Q: What does PW91 give for Ge$_3$SnO$_8$ (Immm)?
A: The calculated E$_{gap}$ is 1.24 eV.

Q: What does HSEsol give for a 2D form of Ga$_2$SeTe$_2$ (in the Sb$_2$SeTe$_2$ lattice)?
A: The calculated E$_{gap}$ is 0.00 eV.

When GeS (phase not stated) is measured, the band gap is 1.65 eV (direct).
Task: estimate the LDA+SOC result for GeS (F-43m).
Answer: calculated E$_{gap}$ 0.00 eV

Experimentally, SiO2 (P3121) has a band gap of 9.0 eV (quartz, approximate).
Task: estimate the HSE06@PBE result for α-quartz SiO2 (P3121).
Answer: calculated E$_{gap}$ 7.67 eV